Simulation summary

ordered NiAl₁.₅In₁.₅ (P2/m, no. 10)
functional: revTPSS
remark: doubtful: it includes the strain energy of another functional's geometry
alloy formation enthalpy from the R3̄m parent compounds NiAl₃ and NiIn₃: 105.3 meV/atom